| crystal | symmetry | system | method | Ru isomer shift δ (vs. Ru metal) [mm/s] | e²qQ for Ru [mm/s] | zz component of the Ru electric-field-gradient tensor in its principal axis system [×10²¹ V/m²] | (Vxx − Vyy)/Vzz at the Ru site |
|---|---|---|---|---|---|---|---|
| Ta4RuC2 | Cmcm | 99Ru Mössbauer spectrum | r²SCAN | 0.18 | 0.66 | 8.57 | 0.84 |
| C16H16NO2Ru | No. 2 | Mössbauer hyperfine parameters of 99Ru | r2SCAN+rVV10 | -0.29 | 0.84 | 10.9 | 0.76 |